Calculated properties

Crystal, System, Method, Mixing energy relative to isostructural MoTe2 and WTe2 sheets [meV atom⁻¹]
ordered Mo0.75W0.25Te2, sheet, MACE-MPA-0 (machine-learned potential), 1.148